Simulation summary

| Formula | System | Theory | Remark | Result |
|---|---|---|---|---|
| amorphous SiO$_{2}$ with 4.1 OH/nm² | band of the symmetric Si-C stretch of CH3 bonded to Si (mixed with the motion of the slab's own bonds; one mode per cell) at the reacting site before the step O-H* + O-SiMe2(NMe2)* → (O)2SiMe2* + HNMe2 (earlier: SiMe2(NMe2)2 binds at O-H and loses NMe2 as HNMe2), 1.5 nm² supercell | rev-vdW-DF2 | not checked against measurements; one small patch, and a learned potential made the glass; less sure, as it couples to atoms that were held | IR band intensity per simulation cell (electric field along the surface normal) 5.2 km/mol |
| H/Si(100)-(2×1) at 1 ML coverage (one H on each dimerized Si) | band of the skeletal bend at Si bonded to C, two O and Si (mixed with the skeletal bend at CH2 bonded to two C; the lower in wavenumber of 2 such; one mode per cell) at the reacting site after the step Si-H* + Si(nPr)(OMe)3 → Si-Si(nPr)(OMe)2* + MeOH, 1.2 nm² supercell | DFT-PBEsol | not checked against measurements; the product may have lower forms; less sure, as it couples to atoms that were held | IR band intensity per simulation cell (electric field along the surface normal) 0.1 km/mol |
| hydroxylated (-111) surface of monoclinic HfO$_{2}$ with 2.3 terminal OH/nm² and 2.3 bridging OH/nm² | band of the bend of OH bonded to two Hf (the highest in wavenumber of 5 such; 2 modes per cell) at the reacting site after the step (O)2HfCl2* + H2O → (O)2HfCl(OH)* + HCl (earlier: HfCl4 binds at O-H and loses Cl as HCl, then the grafted group loses Cl as HCl to another O-H), 1.3 nm² supercell | DFT-PBEsol | not checked against measurements; the product may have lower forms; rough, from few k-points | total in-plane IR intensity per cell (both components added) 210 km/mol |
| (0001) surface of β-Si$_{3}$N$_{4}$ bearing 6.0 NH$_{2}$ and 6.0 NH per square nanometer | band of the antisymmetric Si-N stretch of NH bonded to two Si (mixed with the bend of NH bonded to two Si; motion of the slab's own bonds; 9 modes per cell), 1.5 nm² supercell | rev-vdW-DF2 | not checked against measurements | IR band intensity per simulation cell (electric field along the surface normal) 31 km/mol |